Computed values

K2NaLaF6 (I4/m) / r2SCAN meta-GGA / average volume per atom 17.5 Å^3/atom
Sn2ZnO5 (C2/c) / rigid-ion Morse (force field) / average volume per atom 13.8 Å^3/atom
ordered Mg2SI1.5Br0.5 (Cm), lattice fixed to that of Mg4Se2I3Br / HISS (remark: doubtful) / electron effective mass 0.44 m_e
C8H8N18O8 (P-1), (001)-plane biaxial strain: +1% / rVV10 (remark: doubtful) / electron effective mass 7.72 m_e
GaW3C2 (P63/mmc), lattice fixed to that of Ta3GaC2 / r2SCAN meta-GGA / density of states within about 0.4 eV of the Fermi energy 0.618 states/eV per atom
Ag2Sr (P6/mmm) / DFT (PBEsol) / θD^el 188.9 K
Zn2PbMgSe2S2 (Cm) / DFT (PBEsol) / electron effective mass 0.23 m_e
Ca4TeSF4 (Cmmm), under uniaxial strain of +1.2% in the [010] direction / HSE06 hybrid DFT / calculated band gap 3.25 eV
3R-niobium disulfide (R3m), under uniaxial strain of +1% in the [11-20] direction / rev-vdW-DF2 / ⟨vF⟩ 2.247 10⁵ m/s / elastic strain energy 0.812 meV per atom / uniaxial stress σ (positive in tension) 1.485 GPa
TaF3Br (C2/m) / r²SCAN+D3(BJ) (remark: doubtful) / hole conductivity effective mass (directional harmonic mean) 2.354 m_e
ZnIr3La4 (Pmm2), under uniaxial strain of +3% in the [100] direction / r2SCAN meta-GGA / first-shell La bond distance (max.) 3.386 Å / ⟨ε⊥⟩ -1.099 %
Ni15CoFe4 (P4/mmm), under an applied pressure of 3 GPa / DFT (PBEsol) / calculated band gap 0.00 eV